Simulation summary

BaAu2Se2 (I41/amd, No. 141) / r2SCAN+rVV10 / average volume per atom 28.9 Å3/atom